According to G0W0@ωB97X-D3(BJ)//ωB97X-D3(BJ), gaseous Ge(dmamp)2 (name: bis(1-dimethylamino-2-methyl-2-propoxo)germanium) has a binding energy of occupied level 1, counted from the highest, with levels of like energy grouped of 7.3 eV, a binding energy of occupied level 2, counted from the highest, with levels of like energy grouped of 8.7 eV, a binding energy of occupied level 3, counted from the highest, with levels of like energy grouped of 9.1 eV, a binding energy of occupied level 4, counted from the highest, with levels of like energy grouped of 9.4 eV, a binding energy of occupied level 5, counted from the highest, with levels of like energy grouped of 9.8 eV and a binding energy of occupied level 6, counted from the highest, with levels of like energy grouped of 9.9 eV. According to DD-PBE0 on HSE06 geometries, the tantalum–gallium complex (TaZr–GaZr) in monoclinic zirconia in P21/c, #14 (charge +1, spin 1/2, about C1 symmetry, nucleus: O with 3 Zr at 2.04 to 2.18 Å, 2.93 Å from the atom with the most spin) (remark: a lower, rearranged state exists) has an isotropic ¹⁷O hyperfine constant A_iso of -3.61 MHz, a ¹⁷O anisotropic HFCC A_aniso (A∥ = A_iso + 2A_aniso) of -4.62 MHz, an e²qQ/h for ¹⁷O of -0.96 MHz and a Voronoi spin population of the atom of 0.025 electrons. At the binary-encounter-Bethe (BEB) theory on G0W0 levels//ωB97X-D3(BJ) level, gaseous InMe(Me-amd) (name: (N,N'-dimethylacetamidinato)(methyl)indium) (remark: not checked against measurements) shows a ⟨σ_ion v⟩ for Maxwellian electrons at kT_e = 2 eV of 1.4e-15 m³/s, a ⟨σ_ion v⟩ for Maxwellian electrons at kT_e = 3 eV of 7.9e-15 m³/s, a ⟨σ_ion v⟩ for Maxwellian electrons at kT_e = 5 eV of 4e-14 m³/s and a ⟨σ_ion v⟩ for Maxwellian electrons at kT_e = 10 eV of 1.8e-13 m³/s. According to DFT-r2SCAN, Si on Hf's site next to Zr on Hf's site in monoclinic HfO2 in P21/c (charge -1, C1 symmetry, atom: the defect's Si, with 3 O as neighbours) has a highest single-atom vibrational wavenumber with all other atoms frozen of 568 cm⁻¹, an Einstein-oscillator wavenumber ν̃_E for one atom vibrating along its second-stiffest axis in an otherwise rigid lattice of 494 cm⁻¹ and a lowest vibrational wavenumber from the single-atom partial Hessian (all other atoms frozen) of 444 cm⁻¹. At the DFT-HSE06 level, an O atom (bonded to 3 Si at 1.89 to 1.92 Å; 0.3 Å from the defect's centre; 0.9 Å into the 4H-SiC from the interface at the Si face (0001) of 4H-SiC) at a C vacancy (charge +2; 1.3 Å into the 4H-SiC from the interface at the Si face (0001) of 4H-SiC) in a stack of 4H-SiC slab with SiO2-covered polar surfaces (remark: one small model of the interface; atoms move off their sites) shows a q_IAO(O) in the ground state of -0.78 e. At the PBEsol ΔSCF on HSE06 geometries level, an O atom (bonded to 4 Al at 1.85 to 2.11 Å; 4.6 Å from the defect's centre; 5.1 Å into the amorphous Al2O3 from the interface) at an O vacancy (charge 0; 1.9 Å into the amorphous Al2O3 from the interface) in a stack of non-crystalline Al2O3 on (001)-oriented In2O3 in the bixbyite structure (remark: atoms' shifts narrowly missed their lab check; one small model of the interface; includes this model's interface dipole) shows a core-level O 1s binding-energy shift (relative to the mean line inside the bixbyite In2O3 without the defect) of 1.59 eV, an initial-state part of the O 1s shift (relative to the mean line inside the bixbyite In2O3 without the defect) of 0.39 eV and a final-state (screening) part of the O 1s shift (relative to the mean line inside the bixbyite In2O3 without the defect) of 1.20 eV. At the r2SCAN-D4//ωB97X-D3(BJ) level, the gas-phase ion-pair formation e⁻ + TiH(vinyl)3 → TiH(vinyl)2⁺ + C2H3⁻ + e⁻ (remark: not checked against measurements) shows a reaction threshold energy from thermochemistry at 0 K of 9.01 eV. According to TASK, V_O–N complex near the a-SiO2/a-InGaZnO4 interface, model 2 (1.2 Å into the amorphous InGaZnO4 from interface 1) (remark: one site in one model; the glass itself may hold the carrier; the defect moves or rebonds away from this site; an unsure charge correction; its depth differs with its charge; the same calculation in HSE06 missed its lab check) has a trap energy ET − EV for the +4/0 transition, with respect to the a-InGaZnO4 valence band of 0.94 eV. At the DFT-PBEsol level, randomly placed Sn atoms on Ta sites in Ta in Im-3m (6.0 per 100 lattice sites) shows a minimum interatomic distance r_min for Sn-Sn pairs of 3.08 angstrom, a smallest separation between any tin atom and its nearest tantalum neighbour of 2.82 angstrom and a minimum interatomic distance r_min for Ta-Ta pairs of 2.72 angstrom. At the RPBE level, F at a vacancy of Cu near Cu on Al's site in monoclinic AlCu in C2/m, #12 (replacing one 2d Al atom, cell with β = 125°) (remark: not checked against measurements) shows a formation energy relative to that of off-center F on Al's site, at the 2d Al site of -0.62 eV. At the r2SCAN on HSE06 geometries level, the hydrogen–lithium complex (H_i–Li_Ga) in monoclinic gallium oxide (charge +1, spin 1, on the Ga site with 4 O at a mean 1.84 Å, about Cs symmetry, nucleus: O with 3 Ga at 1.85 to 2.01 Å, 2.44 Å from the atom with the most spin, mean of 2 alike) shows an e²qQ/h for ¹⁷O of 2.15 MHz and a Voronoi spin population of the atom of 0.192 electrons. At the B3LYP-D4/C-PCM with 12 explicit outer waters level, [Co(C6H6NO6)(H2O)2]⁻(aq) (octahedral, quartet, ligand bound by 1 amine N and 3 carboxyl O; ligand, in any protonation state: nitrilotriacetate) shows an average Co–O(carboxyl) bond length of 2.092 angstrom, an average Co–N(amine) bond length of 2.200 angstrom, an average Co–O distance to the coordinated water molecules of 2.147 angstrom, a number of solute–H···OH₂ hydrogen bonds to the outer waters of 4 and a total number of HBs accepted from the outer solvating waters of 8. At the rev-vdW-DF2 level, the reaction Co(EtCp)2* → Co(cyclo[C(CHCH3)CHCHCHCH])(EtCp)* + H* on Si-terminated CoSi2(111) precovered with 2.0 (EtCp) per nm² (1.49 nm² cell) (remark: this method missed its lab check on clean surfaces' barriers; the layer rearranges into a higher form than its reference, and a lower one may exist; the search may have missed a lower arrangement of the layer) shows an Ea from the adsorbed reactant of 1.59 eV, an apparent activation energy relative to the gas-phase reactant of 0.58 eV and a ΔETS relative to the clean surface (gas-phase reference for both) of 1.13 eV. At the r2SCAN on HSE06 geometries level, C on Si's site next to F on C's site in 4H-SiC in P63mc (4H polytype, charge 0, spin 1/2, on the hexagonal site of Si and the quasi-cubic site of C, about Cs symmetry, nucleus: Si with 4 C at 1.88 to 1.90 Å, 2.64 Å from the atom with the most spin, mean of 2 alike) (remark: the isotropic part lacks core polarization) shows an A_iso(²⁹Si) of -63.7 MHz and an axial component b of the ²⁹Si hyperfine tensor (A∥ = a + 2b) of -3.51 MHz. At the HISS level, Zn_Hf point defect close to the interface of amorphous HfO2 on amorphous In3GaZn2O8 (0.9 Å into the amorphous HfO2 from interface 2, at a site bonded to 8 O) (remark: one site in one model; includes a wider rearrangement of the stack; involves a charge at which the stack's own anions bond to each other; the same calculation in HSE06 missed its lab check) shows a U_eff = E(q+1) + E(q−1) − 2E(q) at q = 0 of 1.18 eV and a U_eff = E(q+1) + E(q−1) − 2E(q) at q = -1 of -0.48 eV. At the DFT-PBEsol level, diffusion of the pair of substitutional S and a vacancy on Si sites along the coincidence interface of tetragonal MoSi2(110) with Si-terminated 3C-SiC(111) (matched at 4:9 surface cells, rotated by 0.1°, SiC strained by -2% and -2.3%) (remark: the same calculation in r2SCAN missed its lab check; an idealized interface) shows an E_segr vs the same defect in bulk MoSi2 (<0 = bound) of -1.63 eV. At the DFT-HSE06 level, an O vacancy near the SiO2/polar-GaN interfaces (6.1 Å into the amorphous SiO2 from interface 1, the Ga face, (0001), of GaN against SiO2, total charge 0, reaction: Si-Si + HF → Si-F + H-Si) (remark: one path at one site in one model; may include a change elsewhere in the stack; not checked against measurements) shows a forward barrier height of 1.13 eV, a reverse barrier of 4.06 eV and an energy change of the reaction (products minus reactants) of -2.93 eV. According to r2SCAN on HSE06 geometries, the tantalum interstitial (Ta_i) in alpha-alumina (charge +2, spin 1/2, about Ci symmetry, nucleus: Al with 6 O at 1.80 to 2.00 Å, 2.91 Å from the atom with the most spin, mean of 2 alike) (remark: this charge is never the stable one) has a Voronoi spin population of the atom of 0.003 electrons. At the LAK on r2SCAN geometries level, the 108 O atoms in amorphous ternary oxide containing indium and gallium in a mole ratio of 1 to 5 (defect-free, quenched sample 6) (remark: such values missed their lab check; a learned potential made the glass) shows an average magnitude of the ¹⁷O quadrupole coupling constant C_Q over all O atoms of 4.90 MHz, an average absolute ¹⁷O NQCC (C_Q) across the 6 sites bonded to 2 metal cations of 4.77 MHz, an average absolute ¹⁷O NQCC (C_Q) across the 94 sites bonded to 3 metal cations of 5.05 MHz and an average absolute ¹⁷O NQCC (C_Q) across the 8 sites bonded to 4 metal cations of 3.21 MHz. According to LAK on r2SCAN geometries, an O atom (neighbours Ga at 1.82 Å (which has 4 O), Ga at 1.82 Å (4 O), Zn at 2.39 Å (5 O); 2.96 Å from the defect) at interstitial H (charge -1; as H on metal; nearest metals Ga at 1.5 Å, Ga at 2.5 Å, Ga at 2.8 Å, Ga at 3.0 Å and Ga at 3.1 Å) in amorphous Ga-Zn oxide (Ga:Zn = 2:1) (remark: such values missed their lab check; a learned potential made the glass; usually not the lowest form at this charge) has a ¹⁷O quadrupolar coupling constant C_Q of -5.88 MHz and a ηQ of 0.67. According to rev-vdW-DF2//r2SCAN+rVV10, SiMe3(NMe2) adsorbed on AlN(10-10), with one NH2 on each top Al and one H on each top N (coverage 1.08 per nm², intact) (remark: not checked against measurements) has an adsorption energy, defined as E(adsorbate/surface) − E(surface) − E(free adsorbate) of -0.51 eV. According to r2SCAN on HSE06 geometries, a germanium-on-magnesium substitution (GeMg) in cubic MgO (magnesium oxide) in Fm-3m, #225 (charge +1, spin 1/2, about Oh symmetry, nucleus: Ge with 6 O at 2.07 to 2.11 Å, part of the defect and with the most spin) (remark: this charge is never the stable one) has a CQ(⁷³Ge) of 0.00 MHz and a Voronoi spin population of the atom of 0.352 electrons. At the LAK on r2SCAN+rVV10 geometries level, HfS2 (P-3m1) with V on 11.1% of the Hf sites (1.7×10²¹ cm⁻³) (bulk layered crystal, periodic array of neutral dopants, at the undoped r2SCAN+rVV10 lattice, no spin-orbit coupling) (remark: not checked against measurements; the valence band edge is ill-defined) shows a calculated average energy of the lowest majority-spin V d gap state above the VB edge of 0.10 eV, a calculated bottom of the lowest majority-spin V d level in the gap (above the valence band edge) of -0.08 eV, a calculated top of the lowest majority-spin V d level in the gap above the valence band edge of 0.25 eV, a filling of the lowest majority-spin V d level in the forbidden gap of 52 % and a share on V of the lowest majority-spin V d level in the gap of 69 %. At the RPBE level, a regular Si-Si bond near the SiO2/Si0.75Ge0.25(001) interface with Si0.75Ge0.25 strained to Si (1.6 Å into the Si0.75Ge0.25 from interface 1, total charge 0, reaction: Si-Si + H2S → Si-SH + H-Si) (remark: one path at one site in one model; an end point may not be fully relaxed; the products have a lower arrangement; not checked against measurements) shows an EFS − E(site⁰) − E(H2S, gas) of 2.74 eV.